Simulation summary

Formula & System & Functional & Remark & Result \\
\hline
Si$_{27}$C$_{18}$O$_{45}$H$_{54}$ model of porous organosilicate glass (SiCOH) with two methyls for every three silicon atoms & reaction Si-CH3 + CH3OH → Si-OCH3 + CH4 of one molecule with one Si-CH3 bond, at one 1.84 Å Si–C linkage selected for a low-energy saddle point, target Si bonded to 3 O and 1 C, leaving C to 3 H and 1 Si, with Si–C–X angles of 111°, 111° and 112° & r2SCAN on r2SCAN+rVV10 geometries & barely checked against measurements; the glass is a bond-switching model; probably about 0.2 eV too low, to judge by coupled cluster on molecules & relative TS energy ΔE$_{TS}$ (w.r.t. the gas-phase reactant and guest-free glass) 1.72 eV; barrier height from the molecule's lowest-energy configuration adjacent to the bond 2.07 eV \\
amorphous SiO$_2$ with one OH group per six Si atoms (Si$_{36}$O$_{75}$H$_6$ model) & reaction Si-OH + H2S → Si-SH + H2O of one molecule with one Si-OH bond, at one 1.61 Å bond in a linkage with Si–O–H angle 119°, chosen for a low saddle-point energy, nearest neighbours 4 O for the attacked Si and 1 H plus 1 Si for the leaving O & r2SCAN+rVV10 & barely checked against measurements; the glass is a bond-switching model; probably about 0.2 eV too low, to judge by coupled cluster on molecules; the highest of 2 saddles & relative TS energy ΔE$_{TS}$ (w.r.t. the gas-phase reactant and guest-free glass) 1.24 eV; barrier height from the molecule's lowest-energy configuration adjacent to the bond 1.71 eV \\
amorphous phase of CaMgSi$_2$O$_6$ & reaction Si-O + NH3 → Si-NH2 + H-O of one molecule with one Si-O bond, at one 1.62 Å bond picked for a low transition state, with the attacked Si bonded to 4 O, and the leaving O to 1 Si, 2 Mg and 1 Ca at angles of 77°, 96° and 147° to the bond & r2SCAN on r2SCAN+rVV10 geometries & barely checked against measurements; a learned potential made the glass; other bonds change too; probably about 0.2 eV too low, to judge by coupled cluster on molecules; the search is unsure in glasses with a metal; the highest of 3 saddles; the attacked bond doesn't fully break & relative TS energy ΔE$_{TS}$ (w.r.t. the gas-phase reactant and guest-free glass) 1.36 eV \\
amorphous SiO2 with 4.1 F per nm² & etch step (*O)2SiF2 + CF3(g) → (*O)SiF2• + *OCF3 (CF3• breaking the Si-O back bond, from the O side; once the site has reacted with 1 HF), at a site where one Si atom starts bonded to F at 1.56, F at 1.57, O at 1.60, O at 1.60 Å, 1.45 nm² cell & ωB97M-V//r2SCAN+rVV10 & r2SCAN+rVV10 missed its lab check on barriers; a structure isn't fully relaxed; one patch of a glass that a learned potential made; one site of one small amorphous model; semilocal DFT tends to lower or remove radicals' barriers; the surface is metastable, as it has a lower form & E$_{TS}$ relative to the separated reactants 3.39 eV \\
Si(100)-(2×1) surface with every surface dimer terminated by one Cl per atom & etch step (*Si)2SiCl2 + Br(g) → (*Si)SiBrCl2 + *Si• (Br• breaking the Si-Si back bond; once the site has reacted with 1 Cl2), in-plane supercell area: 1.18 nm2 & HSE06-D3(BJ)//r2SCAN+rVV10 with a CCSD(T) cluster correction & this method missed its lab check on barriers; includes the strain of a crowded layer; semilocal DFT tends to lower or remove radicals' barriers; the path was followed in a higher electronic state; without the halogen atom's spin-orbit coupling & E$_{TS}$ relative to the separated reactants 0.10 eV \\
amorphous GeSe2 & reaction Ge-Se + HCl → Ge-Cl + H-Se of one molecule with one Ge-Se bond, at one 2.38 Å bond picked as typical, with the attacked Ge bonded to 4 Se, and the leaving Se to 2 Ge at an angle of 80° to the bond & rev-vdW-DF2 on r2SCAN+rVV10 geometries & barely checked against measurements; a learned potential made the glass; probably about 0.2 eV too low, to judge by coupled cluster on molecules; the highest of 2 saddles & relative TS energy ΔE$_{TS}$ (w.r.t. the gas-phase reactant and guest-free glass) 0.62 eV; barrier height from the molecule's lowest-energy configuration adjacent to the bond 1.06 eV \\
carbon-doped oxide (SiCOH) with one CH3 per Si (amorphous Si$_{22}$C$_{22}$O$_{33}$H$_{66}$ model) & reaction Si-CH3 + CH3OH → Si-OCH3 + CH4 of one molecule with one Si-CH3 bond, average of 3 typical bonds & r2SCAN on r2SCAN+rVV10 geometries & barely checked against measurements; the glass is a bond-switching model; probably about 0.2 eV too low, to judge by coupled cluster on molecules & relative TS energy ΔE$_{TS}$ (w.r.t. the gas-phase reactant and guest-free glass) 2.21 eV; barrier height from the molecule's lowest-energy configuration adjacent to the bond 2.08 eV \\
amorphous phase of ZnSnO$_3$ & reaction Zn-O + H2O → Zn-OH + H-O of one molecule with one Zn-O bond, single representative site, r(Zn–O) = 1.99 Å, 4 O on the attacked Zn, 4 Zn on the leaving O, angles to the bond 90°/109°/113° & r2SCAN on r2SCAN+rVV10 geometries & barely checked against measurements; a learned potential made the glass; other bonds change too; probably about 0.2 eV too low, to judge by coupled cluster on molecules; the search is unsure in glasses with a metal; the energy may include a settling of the glass & relative TS energy ΔE$_{TS}$ (w.r.t. the gas-phase reactant and guest-free glass) 1.91 eV \\
amorphous phase of GeS$_2$ & reaction Ge-S + HCl → Ge-Cl + H-S of one molecule with one Ge-S bond, average of 3 typical bonds & r2SCAN+rVV10 & barely checked against measurements; a learned potential made the glass; probably about 0.2 eV too low, to judge by coupled cluster on molecules; at some sites a higher saddle may lie on the way & relative TS energy ΔE$_{TS}$ (w.r.t. the gas-phase reactant and guest-free glass) 0.95 eV; barrier height from the molecule's lowest-energy configuration adjacent to the bond 1.11 eV \\
amorphous Si4O5N2 & reaction Si-O + H2 → Si-H + H-O of one molecule with one Si-O bond, mean over 3 typical bonds & r2SCAN on r2SCAN+rVV10 geometries & barely checked against measurements; a learned potential made the glass; probably about 0.2 eV too low, to judge by coupled cluster on molecules; at some sites the attacked bond doesn't fully break & relative TS energy ΔE$_{TS}$ (w.r.t. the gas-phase reactant and guest-free glass) 2.76 eV; barrier height from the molecule's lowest-energy configuration adjacent to the bond 2.68 eV \\
a-SiC:H with 42 at.% H (modeled as Si$_{40}$C$_{44}$H$_{60}$) & reaction Si-C + HBr → Si-Br + H-C of one molecule with one Si-C bond, average of 3 typical bonds & r2SCAN on r2SCAN+rVV10 geometries & barely checked against measurements; the glass is a bond-switching model; probably about 0.2 eV too low, to judge by coupled cluster on molecules; many such bonds gave no path; at some sites a higher saddle may lie on the way & relative TS energy ΔE$_{TS}$ (w.r.t. the gas-phase reactant and guest-free glass) 2.90 eV; barrier height from the molecule's lowest-energy configuration adjacent to the bond 1.05 eV \\
amorphous phase of GeSe & reaction Ge-Ge + H2 → Ge-H + H-Ge of one molecule with one Ge-Ge bond, one bond selected for low TS energy, r = 2.7 Å, CN(attacked Ge) = 3 Se + 1 Ge, CN(leaving Ge) = 2 Se + 2 Ge, angles to the bond at the leaving atom 101°, 113° and 127° & PBE0-D3(BJ) on r2SCAN+rVV10 geometries & barely checked against measurements; a learned potential made the glass; other bonds change too; probably about 0.2 eV too low, to judge by coupled cluster on molecules & relative TS energy ΔE$_{TS}$ (w.r.t. the gas-phase reactant and guest-free glass) 0.55 eV; barrier height from the molecule's lowest-energy configuration adjacent to the bond 0.22 eV \\
amorphous phase of GeO$_2$ & reaction Ge-O + NH3 → Ge-NH2 + H-O of one molecule with one Ge-O bond, at one typical 1.76 Å bond, attacked Ge bonded to O at 1.76, 1.76, 1.76 and 1.77 Å, leaving O bonded to 2 Ge at 126° to the bond & r2SCAN+rVV10 & barely checked against measurements; a learned potential made the glass; probably about 0.2 eV too low, to judge by coupled cluster on molecules; the highest of 2 saddles; includes a lasting rearrangement of the glass; a higher saddle may lie on the way & relative TS energy ΔE$_{TS}$ (w.r.t. the gas-phase reactant and guest-free glass) 0.79 eV \\
hydrogenated amorphous silicon, with 10% H (modelled as H12Si108) & reaction Si-Si + HCl → Si-Cl + H-Si of one molecule with one Si-Si bond, at one 2.33 Å bond picked for a low transition state, with the attacked Si bonded to 4 Si, and the leaving Si to 4 Si at angles of 89°, 111° and 134° to the bond & r2SCAN+rVV10 & barely checked against measurements; a learned potential made the glass; other bonds change too; some cells of the glass have a lower form; probably about 0.2 eV too low, to judge by coupled cluster on molecules & relative TS energy ΔE$_{TS}$ (w.r.t. the gas-phase reactant and guest-free glass) 0.20 eV \\
silicon-rich a-SiN:H ([H] = 13 at.%, cell composition Si$_{52}$N$_{56}$H$_{16}$) & reaction Si-Si + HCl → Si-Cl + H-Si of one molecule with one Si-Si bond, average of 3 typical bonds & PBE0-D3(BJ) on r2SCAN+rVV10 geometries & barely checked against measurements; the glass is a bond-switching model; probably about 0.2 eV too low, to judge by coupled cluster on molecules; many such bonds gave no path; at some sites the attacked bond doesn't fully break & relative TS energy ΔE$_{TS}$ (w.r.t. the gas-phase reactant and guest-free glass) 2.42 eV; barrier height from the molecule's lowest-energy configuration adjacent to the bond 0.73 eV \\
a-SiOCN containing 11 at.% H (Si$_{40}$O$_{40}$N$_{18}$C$_{10}$H$_{14}$ cell) & reaction Si-O + CH3OH → Si-OCH3 + H-O of one molecule with one Si-O bond, average of 3 typical bonds & r2SCAN on r2SCAN+rVV10 geometries & barely checked against measurements; the glass is a bond-switching model; probably about 0.2 eV too low, to judge by coupled cluster on molecules; at some sites the attacked bond doesn't fully break; at some sites a higher saddle may lie on the way & relative TS energy ΔE$_{TS}$ (w.r.t. the gas-phase reactant and guest-free glass) 2.61 eV; barrier height from the molecule's lowest-energy configuration adjacent to the bond 2.84 eV \\
a-SiBCN containing 8 at.% H (Si$_{28}$B$_{24}$N$_{54}$C$_8$H$_{10}$ cell) & reaction B-N + HBr → B-Br + H-N of one molecule with one B-N bond, one site selected for a low-lying product, d(B–N) = 1.47 Å, ∠B–N–B = 96° and 118° involving this bond, attacked B with 3 N neighbors, leaving N with 3 B & r2SCAN on r2SCAN+rVV10 geometries & barely checked against measurements; the glass is a bond-switching model; this glass's gap and easiest reactions may be those of defects; probably about 0.2 eV too low, to judge by coupled cluster on molecules; the attacked bond doesn't fully break & relative TS energy ΔE$_{TS}$ (w.r.t. the gas-phase reactant and guest-free glass) 1.68 eV; barrier height from the molecule's lowest-energy configuration adjacent to the bond 1.67 eV \\
Si$_3$N$_4$ (amorphous, surface NH$_2$: 4.3 nm⁻², surface NH: 4.3 nm⁻²) & etch step (*N)2SiF2 + HCl(g) → (*N)SiClF2 + *NH (HCl breaking the Si-N back bond; once the site has reacted with 1 HF), reacting Si: initial d(Si-F) = 1.59, 1.60 Å, d(Si-N) = 1.71, 1.73 Å, 1.71 Å bond broken, 1.16 nm² supercell & r2SCAN+rVV10 & this method missed its lab check on barriers; a higher saddle may lie on the way; its edge-sharing tetrahedra may be unusually reactive; one patch of a glass that a learned potential made; one site of one small amorphous model; the saddle covers only a later part of the step; the saddle may be that of another motion; the surface is metastable, as it has a lower form & E$_{TS}$ (relative to separated reactants) 0.52 eV \\
amorphous phase of HfSiO$_4$ & reaction Si-O + NH3 → Si-NH2 + H-O of one molecule with one Si-O bond, single site picked for low TS energy, d(Si–O) = 1.59 Å, attacked Si coordination 4 O, leaving O coordination 1 Si + 1 Hf, ∠Si–O–Hf = 117° & rev-vdW-DF2 on r2SCAN+rVV10 geometries & barely checked against measurements; a learned potential made the glass; other bonds change too; probably about 0.2 eV too low, to judge by coupled cluster on molecules; the search is unsure in glasses with a metal; the attacked bond doesn't fully break & relative TS energy ΔE$_{TS}$ (w.r.t. the gas-phase reactant and guest-free glass) 0.13 eV \\